DFT results

monoclinic Au2AsPO8 [C2]
functional: N12-SX
remark: doubtful: it includes the strain energy of another functional's geometry
E_mix (ref. AuPO4 and AuAsO4, both C2/c): 5.080 meV/atom